Simulation summary

1. Ga2In3PAs4(1 0 0) surface (Imm2), film thickness 8.4 Å: DFT (PBE) surface energy γ 0.47 J m⁻²
2. alpha-quartz BeF2(0001) surface, film thickness 8.8 Å: r2SCAN meta-GGA surface energy γ 0.95 J m⁻²
3. Mo3W(0001) surface (R-3m), film thickness 4.6 Å: DFT (PBEsol) (remark: doubtful: it includes the strain energy of another functional's geometry) surface energy γ 3.41 J m⁻²
4. NbHfCN(11-20) surface (R3m), film thickness 9.5 Å: PET-OMAD-S (machine-learned potential) surface energy γ 3.04 J m⁻²
5. IrO2(1 0 0) surface (P42/mnm), film thickness 11.4 Å: SevenNet-l3i5 (machine-learned potential) surface energy γ 1.73 J m⁻²
6. BiCuOTe(1 0 0) surface (P4/nmm), film thickness 8.0 Å: DFT-LDA (remark: doubtful: it includes the strain energy of another functional's geometry) surface energy γ 0.64 J m⁻²
7. Al2In3As4Sb(11-20) surface (R3m), film thickness 8.6 Å: DFT (PBE) surface energy γ 0.41 J m⁻²
8. FeNi(1 0 0) surface (Pmmn), film thickness 3.8 Å: PET-OMat-S (machine-learned potential) surface energy γ 2.34 J m⁻²
9. CuSr2O4(0 0 1) surface (I4/mmm), film thickness 18.1 Å: PBE+D3(BJ) (remark: doubtful) surface energy γ 0.81 J m⁻²
10. PdFe(11-20) surface (R-3m), film thickness 8.1 Å: MEAM (force field) surface energy γ 2.02 J m⁻²
11. NbLiS3(11-20) surface (R3c), film thickness 12.6 Å: PET-MAD-S 1.6 (machine-learned potential) surface energy γ 0.34 J m⁻²
12. ZrWN2 (P-6m2), (11-20) surface, 7.3 Å film: DFT (PBEsol) surface energy γ 1.15 J m⁻²
13. MoZrTe8(1 0 0) surface (P422), film thickness 13.1 Å: DFT (PBE) surface energy γ 0.17 J m⁻²
14. Cd5STe4(11-20) surface (R3m), film thickness 6.7 Å: DFT-LDA surface energy γ 0.36 J m⁻²
15. Ti4SiPd (P-6m2), (11-20) surface, 4.5 Å film: PW91 surface energy γ 1.90 J m⁻²
16. Co2NiSi6 (P-3m1), (11-20) surface, 5.7 Å film: MACE-MPA-0 (machine-learned potential) surface energy γ 1.47 J m⁻²
17. RhLaGe3(1 0 0) surface (I4mm), film thickness 8.8 Å: DFT (PBEsol) surface energy γ 1.13 J m⁻²
18. VNbN2(11-20) surface (P3m1), film thickness 6.2 Å: PET-MAD-S 1.6 (machine-learned potential) surface energy γ 1.68 J m⁻²
19. AlNb4Te8(0 0 1) surface (F-43m), film thickness 11.2 Å: SevenNet-0 (machine-learned potential) surface energy γ 0.16 J m⁻²
20. Al2CS(11-20) surface (P3m1), film thickness 5.2 Å: DFT (PBEsol) surface energy γ 1.37 J m⁻²
21. NiPtGeSi(1 0 0) surface (P21), film thickness 14.6 Å: DFT (PBE) surface energy γ 0.60 J m⁻²
22. YLaO3(10-10) surface (R32), film thickness 3.5 Å: r²SCAN+D3(BJ)-ATM (remark: doubtful: it includes the strain energy of another functional's geometry) surface energy γ 0.88 J m⁻²
23. LiNa2SbO4(11-20) surface (P-6m2), film thickness 9.0 Å: MACE-MPA-0 (machine-learned potential) surface energy γ 0.31 J m⁻²
24. rh-In2O3(0001) surface, film thickness 14.6 Å: r2SCAN meta-GGA (remark: doubtful: it includes the strain energy of another functional's geometry) surface energy γ 1.38 J m⁻²
25. GaRu2P(1 0 0) surface (P21), film thickness 9.4 Å: DFT (PBEsol) surface energy γ 2.25 J m⁻²
26. TaMo5 (Cmmm), (010) surface, 6.7 Å film: MACE-MPA-0 (machine-learned potential) surface energy γ 2.95 J m⁻²
27. rock-salt ZrN(1 1 0) surface (Fm-3m), film thickness 4.8 Å: WC (remark: doubtful: it includes the strain energy of another functional's geometry) surface energy γ 2.97 J m⁻²
28. CaMoO4 (I41/a), (001) surface, 11.1 Å film: PET-OMat-S (machine-learned potential) surface energy γ 0.38 J m⁻²
29. 9R-ZnS (R3m), (11-20) surface, 7.6 Å film: DFT (PBEsol) surface energy γ 0.48 J m⁻²
30. rock-salt TiC (Fm-3m), (001) surface, 6.4 Å film: revPBE (remark: doubtful: it includes the strain energy of another functional's geometry) surface energy γ 1.51 J m⁻² [measured: TiC (Fm-3m): mean surface energy = 1.19 J/m² (polycrystal)]
31. AgCa(0 1 0) surface (Cmcm), film thickness 22.8 Å: PW91 (remark: doubtful: it includes the strain energy of another functional's geometry) surface energy γ 0.57 J m⁻²
32. pyrite-type PdSb2(0 0 1) surface, film thickness 13.1 Å: SevenNet-0 (machine-learned potential) surface energy γ 0.32 J m⁻²